First-principles data

formula & case & theory & shortest Y-N distance (center to ligand) [Å] & longest Y-N distance (center to ligand) [Å] & smallest N-Y-N angle [degrees] & largest N-Y-N angle [degrees] \\
\hline
gaseous Y(NH2)(NMe2)2 & name: amidobis(dimethylamido)yttrium & ωB97X-D3(BJ) & 2.149 & 2.168 & 119 & 122 \\